Computed values

Q: What does N12-SX give for the Rb2TeSe2 (110) surface (Cmc21) (slab thickness = 12.7 Å)?
A: The calculated bandgap is 2.01 eV.

Q: What does DFT-HSE06 give for Ca2HgO3 (Immm)?
A: The V/N is 13.9 Å3/atom.

Q: What does MS-B86bl give for the SrOsO3 (001) surface (C2/m) (slab thickness = 16.4 Å)?
A: The electron affinity χ is 3.85 eV.

Task: estimate the r²SCAN+rVV10 result for the Hf4ZrCo5 (110) surface (P4/mmm) (slab thickness = 8.8 Å).
Answer: WF 4.14 eV